Calculated properties

free-standing rutile (P42/mnm) SnO2(110) slab with 6 cation layers, (2×1) surface supercell, unpassivated, 2 Ga_Sn + 1 V_O per 43 Å², dopants in the central layers | r2SCAN+rVV10 (remark: not checked against measurements) | solution energy (taking up β-Ga2O3 and giving off rutile SnO2) 0.917 eV per Ga | absolute change on doping in the vacuum-level difference between the two faces 0.05 eV
free-standing (001) slab of monoclinic (P21/c) Hf0.5Zr0.5O2 with 6 cation layers, Hf and Zr alternating by plane, 2×1 in-plane cell, bare surfaces, substitutional Ga on Hf (2) and O vacancies (1) per 53 Å² cell, dopants in the outermost cation layer at the face with the lower undoped vacuum level | PBEsol on r2SCAN+rVV10 geometries (remark: not checked against measurements) | ΔE_sol per Ga, β-Ga2O3 → m-HfO2 -0.193 eV per Ga | doping-induced change in the vacuum-level step (face with the higher undoped vacuum level minus face with the lower) -0.45 eV